Calculated properties

With r²SCAN+rVV10 with HSE06 band edges, we obtain for CaSnF6(01-12) deposited on SiC(111)B [F-43m] a valence offset (film less substrate) of -3.68 eV and a conduction offset (film less substrate) of 2.06 eV.
Calculations on NaCl(110) deposited on ZnCN2(110) with r²SCAN+rVV10 with HSE06 band edges yield a valence offset (film less substrate) of -1.14 eV and a conduction offset (film less substrate) of 0.629 eV.
Calculations on CuBr(110) deposited on ZnSe(110) with r²SCAN+rVV10 with HSE06 band edges yield a valence offset (film less substrate) of 0.369 eV and a conduction offset (film less substrate) of 0.215 eV.
With r²SCAN+rVV10 with HSE06 band edges, we obtain for Fm-3m RbF(100) on Cmc21 Bi2SiO5(110), fit 2 a valence offset (film less substrate) of -1.76 eV and a conduction offset (film less substrate) of 2.24 eV.
Calculations on Fm-3m CaF2(110) on Cmc21 SrBi2Ta2O9(100), fit 2 with r²SCAN+rVV10 with HSE06 band edges yield a valence offset (film less substrate) of -1.89 eV and a conduction offset (film less substrate) of 3.87 eV.
With r²SCAN+rVV10 with HSE06 band edges, we obtain for SrF2(110) deposited on Ba2SnO4(001), coincidence cell 2 a valence offset (film less substrate) of -3.27 eV and a conduction offset (film less substrate) of 1.37 eV.
Calculations on hexagonal BN(0001) deposited on RbHoSe2(0001) with r²SCAN+rVV10 with HSE06 band edges (remark: 4f levels left out) yield a valence offset (film less substrate) of -4.09 eV and a conduction offset (film less substrate) of -1.14 eV.
With r²SCAN+rVV10 with HSE06 band edges, we obtain for Fm-3m Rb2PtCl6(100) on Fm-3m YN(100) a valence offset (film less substrate) of -1.93 eV and a conduction offset (film less substrate) of 0.0165 eV.
Calculations on InNbO4(110) deposited on Y2O3(110) with r²SCAN+rVV10 with HSE06 band edges yield a valence offset (film less substrate) of -0.286 eV and a conduction offset (film less substrate) of -1.10 eV.
Calculations on MgO(100) deposited on RuTe2(100) with r²SCAN+rVV10 with HSE06 band edges yield a valence offset (film less substrate) of -0.735 eV and a conduction offset (film less substrate) of 5.26 eV.
With r²SCAN+rVV10 with HSE06 band edges, we obtain for ZnGa2O4(111) deposited on 6H SiC(0001)B a valence offset (film less substrate) of -3.91 eV and a conduction offset (film less substrate) of -2.41 eV.
Calculations on SrCl2(111) deposited on ε-GaSe(0001) with r²SCAN+rVV10 with HSE06 band edges yield a valence offset (film less substrate) of -2.50 eV and a conduction offset (film less substrate) of 2.36 eV.
With r²SCAN+rVV10 with HSE06 band edges, we obtain for MgGeN2(100) deposited on ZnGeN2(100), coincidence cell 2 a valence offset (film less substrate) of -0.372 eV and a conduction offset (film less substrate) of 0.530 eV.
Calculations on C2/m HgCdO2(11-1) on Pnma Ca2GeO4(100) with r²SCAN+rVV10 with HSE06 band edges yield a valence offset (film less substrate) of 0.946 eV and a conduction offset (film less substrate) of -2.66 eV.
Calculations on tetragonal GeO2(100) deposited on Ge(100) with r²SCAN+rVV10 with HSE06 band edges yield a valence offset (film less substrate) of -3.35 eV and a conduction offset (film less substrate) of -0.276 eV. Measurements on the interface of Ge with GeO2 find a valence band offset of 3.8 eV (Ge's edge is the higher) and a conduction band offset of 0.6 eV (GeO2's edge is the higher).
With r²SCAN+rVV10 with HSE06 band edges, we obtain for Pnma Ca2Si(011) on Fm-3m Rb2Te(110) a valence offset (film less substrate) of 2.06 eV and a conduction offset (film less substrate) of 0.217 eV.
With r²SCAN+rVV10 with HSE06 band edges, we obtain for BeS(110) deposited on ZnSe(110) a valence offset (film less substrate) of -1.06 eV and a conduction offset (film less substrate) of 0.678 eV.
With r²SCAN+rVV10 with HSE06 band edges, we obtain for Ar(110) deposited on Si2N2O(110) a valence offset (film less substrate) of -3.12 eV and a conduction offset (film less substrate) of 0.644 eV.
With r²SCAN+rVV10 with HSE06 band edges, we obtain for hexagonal GaN(11-20) deposited on ZnSe(110) a valence offset (film less substrate) of -0.812 eV and a conduction offset (film less substrate) of 0.0455 eV.
Calculations on CaPdF6(10-11) deposited on ZnP2(001) with r²SCAN+rVV10 with HSE06 band edges yield a valence offset (film less substrate) of -2.57 eV and a conduction offset (film less substrate) of -0.256 eV.
Calculations on CuBr(100) deposited on ZnAs2(100) with r²SCAN+rVV10 with HSE06 band edges yield a valence offset (film less substrate) of -0.388 eV and a conduction offset (film less substrate) of 0.919 eV.
Calculations on Fm-3m NaF(100) on I-42d CuAlS2(101) with r²SCAN+rVV10 with HSE06 band edges yield a valence offset (film less substrate) of -4.30 eV and a conduction offset (film less substrate) of 1.41 eV.
With r²SCAN+rVV10 with HSE06 band edges, we obtain for BaF2(110) deposited on SiO2(100) [P41212] a valence offset (film less substrate) of -0.915 eV and a conduction offset (film less substrate) of 0.365 eV.
Calculations on ZnO(0001)A deposited on Li2O(111) with r²SCAN+rVV10 with HSE06 band edges yield a valence offset (film less substrate) of 0.766 eV and a conduction offset (film less substrate) of -3.38 eV.
Calculations on F-43m ZnS(110) on C2221 Y3TaO7(100) with r²SCAN+rVV10 with HSE06 band edges yield a valence offset (film less substrate) of 0.745 eV and a conduction offset (film less substrate) of -0.916 eV.
Calculations on KF(100) deposited on Na4OI2(001) with r²SCAN+rVV10 with HSE06 band edges yield a valence offset (film less substrate) of -3.63 eV and a conduction offset (film less substrate) of 1.05 eV.
With r²SCAN+rVV10 with HSE06 band edges, we obtain for hexagonal BN(0001) deposited on CaMg2N2(10-11), coincidence cell 3 a valence offset (film less substrate) of -1.96 eV and a conduction offset (film less substrate) of 0.247 eV.
Calculations on Fm-3m CaF2(111) on R-3m RbPrSe2(0001) with r²SCAN+rVV10 with HSE06 band edges (remark: 4f levels left out) yield a valence offset (film less substrate) of -7.31 eV and a conduction offset (film less substrate) of -0.328 eV.
With r²SCAN+rVV10 with HSE06 band edges, we obtain for CaS(100) deposited on RbTmS2(10-11), coincidence cell 3 (remark: 4f levels left out) a valence offset (film less substrate) of 0.813 eV and a conduction offset (film less substrate) of 1.03 eV.
With r²SCAN+rVV10 with HSE06 band edges, we obtain for MoSe2(0001) deposited on AlP(110) a valence offset (film less substrate) of 1.03 eV and a conduction offset (film less substrate) of 0.167 eV.
With r²SCAN+rVV10 with HSE06 band edges, we obtain for Pmn21 Cu2CdSiSe4(010) on P63/mmc SrAgP(10-10) a valence offset (film less substrate) of -1.48 eV and a conduction offset (film less substrate) of -0.853 eV.
Calculations on F-43m ZnTe(110) on F-43m YNiSb(110) with r²SCAN+rVV10 with HSE06 band edges yield a valence offset (film less substrate) of -1.14 eV and a conduction offset (film less substrate) of 0.490 eV.